{"compound": "dissociation of adsorbed CH₃CH₂I into adsorbed CH₂CH₂I and H on CH₂CHCH₂-precovered Ir(111) (2.9 CH₂CHCH₂ per nm²)", "system": "1.03 nm² cell", "method": "rev-vdW-DF2", "remark": "not checked against measurements; the layer rearranges into a higher form than its reference, and a lower one may exist", "ΔE_rxn (species adsorbed separately) [eV]": 0.03}
{"compound": "surface dissociation step SiI₃* + * → SiI₂* + I* on Si/Ti-terminated Ti₅Si₃(0001)", "method": "r²SCAN+rVV10//rev-vdW-DF2", "remark": "not checked against measurements; run without spin, with rev-vdW-DF2's change with spin added; the program warned about an electronic state", "ΔE_rxn (species adsorbed separately) [eV]": -1.51}
{"compound": "SiH₃Cl* → SiH₂Cl* + H* step on Si-terminated CoSi₂(111) at a CH₂CHCH₂ precoverage of 6.3 nm⁻²", "system": "1.12 nm² cell", "method": "r²SCAN+rVV10//rev-vdW-DF2", "remark": "not checked against measurements; the surface itself rearranges; the layer rearranges into a higher form than its reference, and a lower one may exist; the search may have missed a lower arrangement of the layer", "ΔE_rxn (species adsorbed separately) [eV]": 0.45}
{"compound": "the reaction CH2F2* → CHF2* + H* on Rh(100)", "method": "RPBE//rev-vdW-DF2", "remark": "not checked against measurements", "ΔE_rxn (species adsorbed separately) [eV]": 0.04}
{"compound": "splitting of surface-bound Si₃H₈ into surface-bound SiH₃SiH₂ and SiH₃ on the Si-terminated (210) face of HfSi (b shortest, a longest)", "method": "rev-vdW-DF2", "remark": "not checked against measurements; an adsorbate has partly split", "ΔE_rxn (species adsorbed separately) [eV]": -0.55}
{"compound": "a-Si₂N₂O", "system": "reaction Si-N + CH3OH → Si-OCH3 + H-N of one molecule with one Si-N bond, lowest found in a search over such bonds", "method": "r²SCAN+rVV10", "remark": "this method missed its lab check on reaction energies; a learned potential made the glass; the attacked bond doesn't fully break", "ΔE_r with respect to the isolated gas molecule and the empty glass host (exothermic if < 0) [eV]": -0.87}
{"compound": "the reaction Al(CH3CH(CH2)CH3)2Cl* → Al(CH3CH(CH2)CH3)Cl* + CH3CH(CH2)CH3* on Al-terminated Ni2Al3(10-11)", "method": "rev-vdW-DF2", "remark": "this method puts whole depositions too far uphill", "ΔE_rxn (species adsorbed separately) [eV]": -0.36}
{"compound": "hydrogen-terminated germanium (111) with one Ge-H bond per top-layer atom", "system": "etch step (*Ge)2GeF2 → the surface without it + GeF2(g) (GeF2 leaving; once the site has reacted with 1 HF), 1.25 nm² cell", "method": "r²SCAN+rVV10", "remark": "this method missed its lab check on desorption", "reaction energy ΔE with the products at infinite separation [eV]": 2.20}
{"compound": "AlBrI₂* dissociation to AlBrI* + I* on the (110) face of Al-terminated D0₂₃ (ZrAl3-type) ZrAl₃", "method": "r²SCAN+rVV10//rev-vdW-DF2", "remark": "this method puts whole depositions too far uphill", "ΔE_rxn (species adsorbed separately) [eV]": -0.17}
{"compound": "Si(110) with one F bonded to every outermost Si atom", "system": "etch step F(g) → F (on its neighbour Si), with the surface's Si-Si parted (the first reaction of F• near the Si-Si chain bond of (*Si)(*SiF)2SiF), 1.25 nm² cell", "method": "HSE06-D3(BJ)//r²SCAN+rVV10", "remark": "not checked against measurements", "reaction energy with the separated reactants as the zero of energy [eV]": -3.32}
{"compound": "the reaction Al(C2H5)2(dmap)* → Al(C2H5)2* + dmap* on Al/Cu-terminated θ-CuAl2(101)", "system": "dmap: 1-dimethylamino-2-propoxide", "method": "optB88-vdW//rev-vdW-DF2", "remark": "this method puts whole depositions too far uphill", "ΔE_rxn (species adsorbed separately) [eV]": 0.19}
{"compound": "the reaction TiF3* → TiF2* + F* on Si/Ti-terminated C54-TiSi2(131) (axes a < b < c)", "method": "rev-vdW-DF2", "remark": "this method puts whole depositions too far uphill", "ΔE_rxn (species adsorbed separately) [eV]": -0.05}
{"compound": "cyclo[C(CH₃)CH(SiI₂)CHCHCH]* → cyclo[C(CH₃)CH(SiI)CHCHCH]* + I* on the Sc/Si-terminated ScSi(010) surface (axes c < a < b)", "method": "optB88-vdW//rev-vdW-DF2", "remark": "not checked against measurements; an adsorbate has partly split", "ΔE_rxn (species adsorbed separately) [eV]": -0.11}
{"compound": "a-As₂Se₃", "system": "reaction As-As + HCl → As-Cl + H-As of one molecule with one As-As bond, lowest found in a search over such bonds", "method": "PBE0-D3(BJ) on r²SCAN+rVV10 geometries", "remark": "the same calculation in r2SCAN+rVV10 missed its lab check on reaction energies; a learned potential made the glass", "ΔE_r with respect to the isolated gas molecule and the empty glass host (exothermic if < 0) [eV]": -0.21}
{"compound": "the reaction Si(CH3)2* → SiCH3* + CH3* on Al/Cu-terminated η2-CuAl(001) (axes b < c < a)", "method": "optB88-vdW//rev-vdW-DF2", "remark": "not checked against measurements", "ΔE_rxn (species adsorbed separately) [eV]": -0.32}
{"compound": "dissociation of adsorbed Si₃H₈ into adsorbed SiH₃SiH₂ and SiH₃ on the Ni/Si-terminated NiSi(111) surface bearing 1.7 CH₂CHCH₂ per nm²", "system": "1.16 nm² cell", "method": "r²SCAN+rVV10//rev-vdW-DF2", "remark": "not checked against measurements", "ΔE_rxn (species adsorbed separately) [eV]": -1.65}